With r2SCAN-D4//ωB97X-D3(BJ), we obtain for gaseous IrF(NH2)⁻ (triplet, anion of: amidofluoroiridium) (remark: the singlet is spin-contaminated, so the true gap may differ much) a singlet–triplet splitting ΔEST (singlet minus triplet, no ZPE) of 0.18 eV.
With TASK on r2SCAN geometries, we obtain for bulk SiGe (F-43m) in which B substitutes for 6.25% of the Ge (N_B = 1.5×10²¹ cm⁻³) (ordered alloy phase, periodic dopants in the neutral charge state, undoped r2SCAN lattice vectors, spin-orbit effects omitted) (remark: not checked against measurements) an EV − EF of 0.488 eV and a height of the conduction-band minimum (CBM) above the Fermi energy of 1.540 eV.
With HSE06, we obtain for indium- and lanthanum-codoped wurtzite AlN, with 8.33% and 8.33% of cation sites occupied, respectively (σ = 0, single SQS configuration, Al40In4La4N48) (remark: not checked against measurements) an a-axis lattice constant of 3.211 Å and a lattice parameter c of 5.136 Å.
With r2SCAN+rVV10, we obtain for a coherent epitaxial Mo film on V(110) (remark: this method missed its lab check on wetting; the slab's magnetism may be an artefact) a per-atom energy of added monolayer 2 with the unstrained bulk metal as zero of 0.29 eV and a per-atom energy of added monolayer 3 with the unstrained bulk metal as zero of 0.19 eV.
Calculations on the gas-phase EI fragmentation GeH2(C2H4) + e⁻ → [GeH(C2H4)]⁺ + H + 2e⁻ with r2SCAN-D4//ωB97X-D3(BJ) (remark: not checked against measurements) yield a 0 K thermochemical threshold energy of 9.91 eV.
Calculations on the Ru(COD)(CO)3/HCHO thermal ALD process for Ru on Ru(0001) (doses: 10 Pa for 2 s then 100 Pa for 10 s, with 5 s purges, cod: 1,5-cyclooctadiene) with a mean-field microkinetic model on rev-vdW-DF2 (worse than guessing on published processes) (remark: this model missed its lab check; the model has no sink for the precursor's carbon, so any that stays limits growth; no growth of Ru, with solid C favoured; that may be false, as this functional puts deposition too far uphill) yield a net areal density of Ru atoms added per cycle at 100 °C of 0.00 atoms/nm², a net areal density of Ru atoms added per cycle at 200 °C of 0.00 atoms/nm², a net areal density of Ru atoms added per cycle at 300 °C of 0.00 atoms/nm² and a net areal density of Ru atoms added per cycle at 400 °C of 0.00 atoms/nm².
Calculations on Ta_5 on clean MgO(100) (most stable configuration found, no reaction with the surface) with PBEsol (remark: the same calculation in r2SCAN+rVV10 missed its lab check; the program warned about an electronic state) yield a binding energy per atom relative to isolated adatoms (positive = bound) of 3.84 eV, an E_(N−1) + E1 − EN (adsorbed clusters and isolated adatom) of 5.16 eV, a per-atom energy with the bulk metal as zero of 2.88 eV, an Eb/n relative to isolated gas-phase atoms (positive = bound) of 6.05 eV and an E_frag (3 + 2 atoms, fragments adsorbed) of 6.47 eV.
Calculations on NO on the (321) surface of molybdenum with rev-vdW-DF2 (remark: some starts fell apart, so it may be short-lived) yield an adsorption-induced change in zero-point energy of 0.04 eV, a net atoms-in-molecules (AIM) charge of the adsorbate of -1.29 e, a ΔΦ (after minus before adsorption) at one adsorbate per 1.11 nm² of 0.34 eV and a highest adsorbate normal-mode frequency (harmonic approximation) of 861 cm-1.
With r2SCAN+rVV10, we obtain for a rearranged form of amorphous Al2O3 with OH, after adsorbing 3.6 HCl per nm² (1.11 nm² cell) (remark: a rebuilt layer, which a real surface needn't reach; one patch of a glass that a learned potential made) a mean net atomic charge (Bader) of added Cl with 1 Al neighbors of -0.82 e and an average Cl-Al distance for added Cl with 1 bonded Al neighbors of 2.197 Å.
With ωB97M-V//ωB97X-D3(BJ), we obtain for the gas-phase ligand exchange Ti(CH3)Cl3 + SiH2Cl2 → TiCl4 + SiH2ClCH3 (remark: not checked against measurements) a heat of reaction ΔH at 298 K of -60.5 kJ mol⁻¹, a free enthalpy of reaction ΔrG at 100 °C and 1 bar of -56.2 kJ mol⁻¹, a free enthalpy of reaction ΔrG at 200 °C and 1 bar of -54.9 kJ mol⁻¹, a free enthalpy of reaction ΔrG at 300 °C and 1 bar of -53.5 kJ mol⁻¹ and a free enthalpy of reaction ΔrG at 400 °C and 1 bar of -52.0 kJ mol⁻¹.
Calculations on Zn-covered Ni(111) surface (atomic Zn adlayer) (A = 0.85 nm²) with harmonic free energies on r2SCAN+rVV10//rev-vdW-DF2 (remark: not checked against measurements; rough, and ignores reactions; a lower bound, as no denser layer was counted) yield an equilibrium coverage (200 °C, under 10 Pa of Zn) of 18.9 per nm², an equilibrium coverage (300 °C, under 10 Pa of Zn) of 18.9 per nm² and an equilibrium coverage (400 °C, under 10 Pa of Zn) of 18.9 per nm².
With ωB97X-D3(BJ), we obtain for gaseous Mg(EtCp)⁻ (singlet, anion of: (ethylcyclopentadienyl)magnesium) a Hirshfeld charge on Mg of -0.32 e and a net Hirshfeld charge on the ethylcyclopentadienyl (EtCp) ligand of -0.68 e.